Mg2FeReO6 (R3, no. 146); r²SCAN+U; net magnetic moment μ 0.30 Bohr magnetons per atom
AlBO2 (Pmmn, no. 59); HSE; net magnetic moment μ 0.00 Bohr magnetons per atom
W2NiCu (Pbcm, no. 57); r²SCAN; net magnetic moment μ 0.00 Bohr magnetons per atom
TiWC2 (P4/mmm, no. 123); r²SCAN; net magnetic moment μ 0.00 Bohr magnetons per atom
GaMoTe2 (F-43m, no. 216); r²SCAN+rVV10; net magnetic moment μ 0.00 Bohr magnetons per atom
B3NO6 (P1); r²SCAN; net magnetic moment μ 0.00 Bohr magnetons per atom
CaIr5Si3 (P21/m); r²SCAN; net magnetic moment μ 0.00 Bohr magnetons per atom
CrNiSi (Cmcm, no. 63); r²SCAN; net magnetic moment μ 0.00 Bohr magnetons per atom
Sc(AsF6)F2 (R-3m, no. 166); r²SCAN+rVV10; net magnetic moment μ 0.00 Bohr magnetons per atom
V2MoO7 (P2_1, no. 4); r²SCAN+U+rVV10 (remark: the magnetic order is undecided); net magnetic moment μ 0.20 Bohr magnetons per atom
TaPtCu (Pnma); r²SCAN; net magnetic moment μ 0.00 Bohr magnetons per atom
AgSb3Te2 (P-3m1); r²SCAN+rVV10; net magnetic moment μ 0.00 Bohr magnetons per atom